First-principles data

With rev-vdW-DF2, we obtain for Ga2TeS [P-3m1] a calculated energy band gap of 0.55 eV. With DFT (r2SCAN), we obtain for a (110) slab of In$_4$Ag [I4/m, no. 87] (14.6 Å film) (remark: doubtful: the cells may differ in a second way, such as a distortion that only some of them made, so their differences needn't come from the stated change) a surface energy σ of 0.42 J m-2. With r2SCAN+D3(BJ), we obtain for a (100) slab of Al$_4$RhRu$_3$ [I4/mmm, no. 139] (10.5 Å film) a WF of 4.79 eV. Calculations on substitutional rubidium on the potassium site in CaKClBr$_2$ [Cmcm, no. 63] (1 in 6) with DFT (r2SCAN) yield a lattice parameter a of 4.261 Å, a cell length b of 14.17 Å, a length of lattice vector c of 10.26 Å, an average distance from the dopant site to its 8 nearest neighbors of 3.422 Å and a relative variation of the volume per atom of 0.987 %. With DFT (r2SCAN), we obtain for Ag2MgSiTe4 [I-42m] a cell volume per atom of 31.3 A^3/atom. Calculations on a (100) slab of InCu$_3$ [I4/mmm, no. 139] (7.6 Å film) with DFT (LDA) yield a WF of 4.71 eV. Calculations on PtIr$_2$Co$_3$Ti$_2$ [C2/m, no. 12] with DFT (PBEsol) yield an E$_{form}$ of -0.52 eV atom⁻¹. Calculations on CuLa$_2$O$_4$ [Cmce, no. 64] with TM yield a DOS near E$_F$ (about ±0.4 eV) of 0.157 states/eV per atom. With DFT (r2SCAN), we obtain for a (100) slab of CdAg$_2$GeS$_4$ [I$\bar{4}$2m, no. 121] (13.9 Å film) a calculated E$_g$^dir of 1.204 eV. In the lab, bulk CdAg2GeS4 (orthorhombic, Pna2_1, Pna21) shows a band gap of 2.32 eV. With DFT (r2SCAN), we obtain for a (001) thin film of Al (about 12 Å thick) a DOS near E$_F$ (about ±0.2 eV) of 0.401 states/eV per atom. With MVS, we obtain for a (11$\bar{2}$0) slab of AuBa$_3$ [R$\bar{3}$m, no. 166] (6.9 Å film) a DOS near E$_F$ (about ±0.2 eV) of 1.371 states/eV per atom. With DFT (r2SCAN), we obtain for substitutional iron on the germanium site in Ba$_2$GeSe$_4$ [P2$_1$/m, no. 11] (1 in 4) a M$_{tot}$ per cell of 4 Bohr magnetons and a highest spin moment of any atom of 3.323 Bohr magnetons. With HISS, we obtain for a (101) slab of MoSi2-type AlAu$_2$ [I4/mmm, no. 139] (6.2 Å film) a DOS near E$_F$ (about ±0.2 eV) of 0.276 states/eV per atom. Calculations on a nanosheet of GaInSTe [R3m, no. 160] (3 layers) with DFT (LDA) (remark: doubtful) yield an EA of 5.76 eV. Calculations on Sn$_3$RuSr [I4mm, no. 107] with hybrid DFT (HSE06) yield a calculated energy band gap of 0.00 eV. Calculations on a (001) slab of Au$_2$PdHf [Pmmn, no. 59] (10.0 Å film) with PET-OMat-S (machine-learned potential) yield a surface energy σ of 1.14 J m-2. Calculations on HgMgSe$_2$ [P2$_1$/m, no. 11] with DFT (r2SCAN) yield a lattice parameter a of 4.046 Å, a cell length b of 6.862 Å, a length of lattice vector c of 7.128 Å and a lattice angle β of the conventional cell of 91.37 degrees. Calculations on substitutional ruthenium on the zinc site in Zn$_2$SiO$_4$-II (1 in 16) with hybrid DFT (HSE06) yield a calculated widest band gap in the vicinity of the Fermi level of 2.159 eV and a calculated HOMO-LUMO gap of 2.159 eV. In experiments on undoped Zn2SiO4 (willemite, R-3), the band gap is 5.4 eV. With PET-OMAD-S (machine-learned potential), we obtain for the (11-20) surface of Mg2Zn3S3Te2 [R3m] (4.1 Å film) a surface energy σ of 0.33 J m-2. Calculations on a (010) slab of InPd$_2$ [Pnma, no. 62] (10.4 Å film) with MS-B86bl (remark: doubtful: it includes the strain energy of another functional's geometry) yield a surface energy σ of 1.27 J m-2. With hybrid DFT (HSE06), we obtain for Ga5Ge [Cmmm] (remark: doubtful: it includes the strain energy of another functional's geometry) an E$_{form}$ of 0.13 eV atom⁻¹. Calculations on a neutral vacant palladium site (11-fold site) in Pd$_5$ScS [P4/mmm, no. 123] (28-atom cell, from the pure elements) with hybrid DFT (HSE06) (remark: doubtful: it includes the strain energy of another functional's geometry) yield a ΔE$_f$ of 1.19 eV. Calculations on substitutional boron on the carbon site (next to 3 Ti and 3 W) in Ti$_2$WZr$_2$C$_5$ [R3m, no. 160] (1 in 20) with DFT (PBEsol) yield a DOS near E$_F$ (about ±0.4 eV) of 0.252 states/eV per atom. With vdW-DF2, we obtain for Sn$_4$Pb$_4$Se$_2$TeS$_5$ [Immm, no. 71] (remark: doubtful: it includes the strain energy of another functional's geometry) an excess enthalpy over a mechanical mixture of Cmmm Pb$_2$Sn$_2$SeTe$_3$ and Cmmm Pb$_2$Sn$_2$SeS$_3$ of 21.72 meV per atom.